Within PBEsol, monoclinic YScAlIn3Te6 (space group C2) (C2 order with 47% unlike pairs) is found to have an energy relative to the C2 order with 40% unlike pairs of 24.26 meV/atom.